rhombohedral NaYSe2 (No. 166) by DFT-PBEsol -> bulk modulus 41 GPa
wurtzite ZnSe (P63mc) by DFT-PBEsol -> bulk modulus 66 GPa [measured: ZnSe (F-43m): bulk modulus 61.8 GPa]
tetragonal In2AlP3 (No. 119) by PET-OMAD-S (machine-learned potential) -> bulk modulus 71 GPa
TaMo2Pt (P42/mmc) by EAM (force field) -> bulk modulus 244 GPa
sulvanite-type copper niobium selenide by DFT-PBEsol -> bulk modulus 39 GPa
cubic BaPb3F8 (No. 221) by PET-OMAD-S (machine-learned potential) -> bulk modulus 75 GPa
cubic scandium arsenide (ScAs) (No. 225), in the ScS lattice by DFT-PBEsol -> bulk modulus 161 GPa
trigonal TaZr2C2N (No. 156) by DFT-PBEsol -> bulk modulus 273 GPa
hexagonal WSiC2 (No. 186) by DFT-PBEsol -> bulk modulus 235 GPa
tetragonal Ti2MoCN2 (No. 139) by PET-MAD-S 1.6 (machine-learned potential) -> bulk modulus 273 GPa
rhombohedral ordered Ga0.5In0.5N (No. 160) by DFT-PBEsol -> bulk modulus 155 GPa
cubic HfAg2In (No. 225) by DFT-PBEsol -> bulk modulus 125 GPa